Simulation summary

* Ba<sub>3</sub>B<sub>2</sub>Hf<sub>3</sub>O<sub>12</sub> [P-62m, hexagonal]: r²SCAN+D3(BJ)-ATM static dielectric constant κ 19.0
* YPdSn [P-62m, hexagonal], same cell size and shape as LaPdSn: MS1 density of electronic states g(E) within roughly 0.2 eV on either side of the Fermi level 0.411 states/eV per atom
* NaAg<sub>2</sub>InCl<sub>6</sub> [R3, rhombohedral]: LDA formation energy from the elements -1.12 eV atom⁻¹
* AuSn2Sb [R-3m]: r²SCAN cell volume per atom 25.8 Å³/atom